{"compound": "YbInBr3", "space_group": "#63", "method": "r2SCAN+rVV10 shifted to the HSE06 gap", "long-wavelength index of refraction": 2.06, "optical permittivity ε_opt": 4.26, "refractive index n (λ = 589 nm)": 2.21, "long-wavelength birefringence": 0.036, "birefringence at a wavelength of 589 nm": 0.069, "energy at which direct absorption first reaches 1 per micrometre [eV]": 2.40}
{"compound": "PbGa2S4", "space_group": "#70", "method": "r2SCAN shifted to the HSE06 gap+SOC", "long-wavelength index of refraction": 2.60, "optical permittivity ε_opt": 6.77, "refractive index n (λ = 589 nm)": 2.82, "long-wavelength birefringence": 0.080, "birefringence at a wavelength of 589 nm": 0.126, "Vd": 8.7}
{"compound": "Li5NIBr", "space_group": "#44", "method": "r2SCAN shifted to the HSE06 gap", "long-wavelength index of refraction": 1.91, "optical permittivity ε_opt": 3.64, "refractive index n (λ = 589 nm)": 1.98, "long-wavelength birefringence": 0.027, "birefringence at a wavelength of 589 nm": 0.028, "Vd": 16}
{"compound": "Na2MgMoO4", "space_group": "#10", "method": "r2SCAN+U shifted to the HSE06 gap", "long-wavelength index of refraction": 2.00, "optical permittivity ε_opt": 3.98, "refractive index n (λ = 589 nm)": 1.93, "long-wavelength birefringence": 0.238, "birefringence at a wavelength of 589 nm": 0.236, "energy at which direct absorption first reaches 1 per micrometre [eV]": 1.72}
{"compound": "Zn2Al3CrO8", "space_group": "#166", "method": "r2SCAN+U shifted to the HSE06 gap", "long-wavelength index of refraction": 1.82, "optical permittivity ε_opt": 3.30, "refractive index n (λ = 589 nm)": 1.84, "long-wavelength birefringence": 0.050, "birefringence at a wavelength of 589 nm": 0.054, "Vd": 54}
{"compound": "MgSn2Te3", "space_group": "#70", "method": "r2SCAN+rVV10 shifted to the HSE06 gap", "long-wavelength index of refraction": 4.75, "optical permittivity ε_opt": 22.6, "refractive index n (λ = 589 nm)": 4.72, "long-wavelength birefringence": 0.153, "birefringence at a wavelength of 589 nm": 1.119, "energy at which direct absorption first reaches 1 per micrometre [eV]": 1.08}
{"compound": "ordered Cs0.5Rb1.5ZnPb", "space_group": "#6", "method": "r2SCAN shifted to the HSE06 gap", "long-wavelength index of refraction": 3.34, "optical permittivity ε_opt": 11.1, "refractive index n (λ = 589 nm)": 3.99, "long-wavelength birefringence": 0.731, "birefringence at a wavelength of 589 nm": 2.347, "energy at which direct absorption first reaches 1 per micrometre [eV]": 0.89}
{"compound": "GdAl22O34", "space_group": "P-1", "method": "r2SCAN shifted to the HSE06 gap", "long-wavelength index of refraction": 1.68, "optical permittivity ε_opt": 2.81, "refractive index n (λ = 589 nm)": 1.70, "long-wavelength birefringence": 0.089, "birefringence at a wavelength of 589 nm": 0.086, "energy at which direct absorption first reaches 1 per micrometre [eV]": 1.62}
{"compound": "RbNaInCl3", "space_group": "P21/m", "method": "r2SCAN+rVV10 shifted to the HSE06 gap", "long-wavelength index of refraction": 1.73, "optical permittivity ε_opt": 2.99, "refractive index n (λ = 589 nm)": 1.78, "long-wavelength birefringence": 0.034, "birefringence at a wavelength of 589 nm": 0.046, "Vd": 19}
{"compound": "Cs2K2ZnBi2", "space_group": "#166", "method": "r2SCAN shifted to the HSE06 gap+SOC", "long-wavelength index of refraction": 2.54, "optical permittivity ε_opt": 6.46, "refractive index n (λ = 589 nm)": 3.13, "long-wavelength birefringence": 0.568, "birefringence at a wavelength of 589 nm": 1.018, "energy at which direct absorption first reaches 1 per micrometre [eV]": 1.41}
{"compound": "KCoScBr6", "space_group": "#5", "method": "r2SCAN+U+rVV10 shifted to the HSE06 gap", "long-wavelength index of refraction": 1.85, "optical permittivity ε_opt": 3.44, "refractive index n (λ = 589 nm)": 1.91, "long-wavelength birefringence": 0.037, "birefringence at a wavelength of 589 nm": 0.047, "Vd": 23}
{"compound": "Cs2AsTe3", "space_group": "#14", "method": "r2SCAN+rVV10 shifted to the HSE06 gap", "long-wavelength index of refraction": 2.70, "optical permittivity ε_opt": 7.29, "refractive index n (λ = 589 nm)": 2.87, "long-wavelength birefringence": 0.689, "birefringence at a wavelength of 589 nm": 0.959, "energy at which direct absorption first reaches 1 per micrometre [eV]": 1.59}
{"compound": "Cs2RbMnO4", "space_group": "#44", "method": "r2SCAN+U shifted to the HSE06 gap", "long-wavelength index of refraction": 1.76, "optical permittivity ε_opt": 3.09, "refractive index n (λ = 589 nm)": 1.80, "long-wavelength birefringence": 0.012, "birefringence at a wavelength of 589 nm": 0.012, "Vd": 25}
{"compound": "KSrCdBr5", "space_group": "#15", "method": "r2SCAN+rVV10 shifted to the HSE06 gap", "long-wavelength index of refraction": 1.72, "optical permittivity ε_opt": 2.95, "refractive index n (λ = 589 nm)": 1.75, "long-wavelength birefringence": 0.023, "birefringence at a wavelength of 589 nm": 0.026, "Vd": 30}
{"compound": "MgI2·8H2O", "space_group": "#64", "method": "r2SCAN+rVV10 shifted to the HSE06 gap", "long-wavelength index of refraction": 1.61, "optical permittivity ε_opt": 2.60, "refractive index n (λ = 589 nm)": 1.64, "long-wavelength birefringence": 0.038, "birefringence at a wavelength of 589 nm": 0.038, "Vd": 34}
{"compound": "RbTlCoO3", "space_group": "P-1", "method": "r2SCAN+U shifted to the HSE06 gap", "long-wavelength index of refraction": 2.03, "optical permittivity ε_opt": 4.11, "refractive index n (λ = 589 nm)": 2.15, "long-wavelength birefringence": 0.243, "birefringence at a wavelength of 589 nm": 0.353, "energy at which direct absorption first reaches 1 per micrometre [eV]": 1.72}
{"compound": "La3YV4O16", "space_group": "#21", "method": "r2SCAN shifted to the HSE06 gap", "long-wavelength index of refraction": 2.01, "optical permittivity ε_opt": 4.03, "refractive index n (λ = 589 nm)": 2.06, "long-wavelength birefringence": 0.164, "birefringence at a wavelength of 589 nm": 0.178, "Vd": 28}
{"compound": "Rb3NaTe2", "space_group": "Ibam", "method": "r2SCAN+rVV10 shifted to the HSE06 gap", "long-wavelength index of refraction": 1.99, "optical permittivity ε_opt": 3.94, "refractive index n (λ = 589 nm)": 2.13, "long-wavelength birefringence": 0.025, "birefringence at a wavelength of 589 nm": 0.030, "energy at which direct absorption first reaches 1 per micrometre [eV]": 2.76}
{"compound": "elpasolite CLYC", "method": "r2SCAN+rVV10 shifted to the HSE06 gap", "long-wavelength index of refraction": 1.72, "optical permittivity ε_opt": 2.95, "refractive index n (λ = 589 nm)": 1.74, "Vd": 45, "energy at which direct absorption first reaches 1 per micrometre [eV]": 6.50, "calculated absorption onset energy minus bandgap [eV]": 0.17, "experimental value": "refractive index = 1.81 (at 305 nm)"}
{"compound": "Na3CrPu2Se6", "space_group": "#12", "method": "r2SCAN shifted to the HSE06 gap", "long-wavelength index of refraction": 2.62, "optical permittivity ε_opt": 6.85, "refractive index n (λ = 589 nm)": 2.59, "long-wavelength birefringence": 0.430, "birefringence at a wavelength of 589 nm": 1.014, "energy at which direct absorption first reaches 1 per micrometre [eV]": 1.47}
{"compound": "CsPb2GaF8", "space_group": "#2", "method": "r2SCAN shifted to the HSE06 gap", "long-wavelength index of refraction": 1.66, "optical permittivity ε_opt": 2.75, "refractive index n (λ = 589 nm)": 1.68, "long-wavelength birefringence": 0.034, "birefringence at a wavelength of 589 nm": 0.035, "Vd": 44}
{"compound": "Pt2ZrO6", "space_group": "#162", "method": "r2SCAN shifted to the HSE06 gap", "long-wavelength index of refraction": 2.51, "optical permittivity ε_opt": 6.28, "refractive index n (λ = 589 nm)": 2.63, "long-wavelength birefringence": 0.172, "birefringence at a wavelength of 589 nm": 0.190, "Vd": 15}
{"compound": "C16H28Cl2Pt", "space_group": "#2", "method": "r2SCAN+rVV10 shifted to the HSE06 gap", "long-wavelength index of refraction": 1.77, "optical permittivity ε_opt": 3.15, "refractive index n (λ = 589 nm)": 1.81, "long-wavelength birefringence": 0.110, "birefringence at a wavelength of 589 nm": 0.129, "Vd": 30}
{"compound": "K2TlFeF6", "space_group": "#14", "method": "r2SCAN+U shifted to the HSE06 gap", "long-wavelength index of refraction": 1.58, "optical permittivity ε_opt": 2.51, "refractive index n (λ = 589 nm)": 1.61, "long-wavelength birefringence": 0.006, "birefringence at a wavelength of 589 nm": 0.007, "Vd": 33}